{"compound": "Hg₂SSe", "space_group": "P-4m2", "method": "GGA-PBEsol", "V/N [Å³ per atom]": 27.2}